Crystal & Symmetry & Method & Energy of mixing from La2OSe2 and La2OS2 in the P21/c structure [meV/atom] \\
\hline
La$_8$O$_4$Se$_3$S$_5$ & P1 & DFT (PBEsol) & 9.646 \\